DFT results

Q: What does r2SCAN+rVV10 give for B at the Bi position in monoclinic BiSbTe3 (P2/m) (chemically ordered alloy)?
A: The B–Te nearest-neighbour bond length for charge 0 is 2.17 Å and the magnitude of the B displacement from its lattice site for defect charge 0 is 1.24 Å.